DFT results

* InGa2PAs2 (space group P3m1), (11-20) surface, 4.1 Å film: PET-OMat-S (machine-learned potential) surface energy 0.39 J/m2
* CoNi4Si10 (space group C2/m, monoclinic): PBE density of states within about 0.4 eV of the Fermi level 0.236 states/eV per atom
* MoCr2Ge6 (space group C222, orthorhombic): MACE-MPA-0 (machine-learned potential) formation energy 0.01 eV/atom
* (11-20) Ga2CO surface (space group P3m1, trigonal), 8.3 Å thick film: PBE+D3 (remark: doubtful) work function 5.02 eV
* cassiterite (SnO2), (100) slab, 12.1 Å thick film: revTPSS electron affinity 6.34 eV; vs experiment: SnO2 (P42/mnm): electron affinity 4.8 eV
* H2CrO2 (space group Cmc2_1, orthorhombic), two-dimensional crystal, 1-layer: r²SCAN (remark: not the ground state; doubtful) hole mass (harmonic mean over directions) 2.321 m_e
* (10-10) epsilon-TaN surface (space group P-62m, hexagonal), 16.5 Å thick film: PBEsol surface energy 2.99 J/m2
* HfGe2N4 (space group R3m, rhombohedral), V(Hf)[0] (4-fold site), 28-site supercell: PBE (remark: doubtful: the moment doesn't fit the electron count, so bands are partly filled on this k-mesh) net spin moment of the cell 2.34 μB, largest spin moment on one atom 0.477 μB